Simulation summary

AuPt₆Ni in P4/mmm; r2SCAN; closest Ni–Pt contact distance: 2.70 angstrom; first-neighbor distance r(Pt–Pt): 2.70 angstrom; closest Pt–Au contact distance: 2.77 angstrom
RbNp2Cl8 in P-1; r²SCAN+rVV10; closest Np–Cl contact distance: 2.73 angstrom; closest Rb–Cl contact distance: 3.28 angstrom
NiFe₃Zr₃Ge₂ in P6̄2m; r2SCAN; closest Fe–Ni contact distance: 2.44 angstrom; closest Fe–Ge contact distance: 2.62 angstrom; closest Zr–Ni contact distance: 2.70 angstrom
Bi₄Ti₇ in C2/m; r2SCAN; closest Ti–Bi contact distance: 2.79 angstrom; first-neighbor distance r(Ti–Ti): 2.79 angstrom